Simulation summary

Crystal & Space group & Case & Theory & Remark & Result \\
\hline
orthorhombic antipolar Hf$_{0.5}$Zr$_{0.5}$O$_2$ (space group No. 61, Pbca) containing strontium on 6.25% and tungsten on 6.25% of its cation sites & - & zero external stress, random alloy modelled by one Hf$_{14}$Zr$_{14}$Sr$_2$W$_2$O$_{64}$ SQS & r2SCAN+rVV10 & not checked against measurements & ΔE relative to the polar Pca2_1 phase -15.1 meV per formula unit \\
bare tetragonal W2N(001), of the β-Mo2N type & - & ordered monolayer of the amine C12H27N (R-NH2 → RNH2*, R = dodecyl) & r2SCAN+rVV10 on rev-vdW-DF2 geometries & this kind of calculation missed its lab check & grafting density that minimizes the energy per molecule (candidates 3.64 and 5.46) 3.64 molecules/nm² \\
CH$_2$C(O)CHCHCHCH(ads) on Pt(111) & - & - & optB88-vdW//rev-vdW-DF2 & the same calculation in rev-vdW-DF2 missed its lab check & E$_f$ [CH$_4$(g)/H$_2$O(g)/H$_2$(g) reference] 5.71 eV \\
o-hafnium(IV) oxide & Pca2$_1$, #29 & Y-vacancy pair ($\mathrm{Y_{Hf}}$–$\mathrm{V_{O}}$), charge 0, spin 1/2, on the O site with 3 Hf at a mean 2.10 Å, about C1 symmetry, nucleus: Hf with 6 O at 2.02 to 2.22 Å, 3.57 Å from the atom with the most spin & DD-PBE0 on HSE06 geometries & the electron may be partly the host's own & net unpaired spin inside the atomic Voronoi polyhedron 0.164 electrons \\